vacancy-ordered double perovskite rubidium hexachlorostannate by HSEsol => net magnetization 0.00 μB/atom
PbPt3Se5 in P31m by r²SCAN => theoretical band gap 0.00 eV
Cu2NbS4Tl in Ama2, No. 40, gap: HSE06, wavelength: 470, thickness: 500 by r2SCAN+rVV10 => theoretical Kane energy parameter of the lowest vertical band-to-band transition 0.00 eV
CoLiSi in P4/nmm, No. 129 by PBEsol => E_f -0.41 eV/atom
InK2Pt2 in P4/mbm, No. 127 by r²SCAN => net magnetization 0.00 μB/atom
B2CIr2La in I4/mmm, No. 139 by PBE => net magnetization 0.00 μB/atom
AsFeMnO6 in P42nm, No. 102 by r2SCAN+U => highest magnetic moment on any atom 3.96 μB, magnetization 0.00 T, energy gain of the FM state over the most stable alternative spin configuration -16 meV per magnetic atom
HNb3Sn in P42/mmc, No. 131 by r²SCAN => theoretical band gap 0.00 eV
Gd2MgNi2 in P4/mbm by r²SCAN => modulus of rigidity 26 GPa, E-modulus 70 GPa
B3BeO6Rb in R3, No. 146 by r2SCAN+rVV10 => E_f -2.62 eV/atom
Ca2Mn3O8 in C2/m, No. 12, double counting: following, kelvin: 600 by PBEsol+DMFT at 600 K => magnetic-ion PDOS normalized to the total DOS at the poorer DMFT gap edge (0 when the gap is absent or determined by a wide band) 63 %, mean persistent Mn moment (DMFT) 3.0 μB
LiLuO2 in Pmmn, No. 59 by PBE0 => average volume per atom 11.9 Å3/atom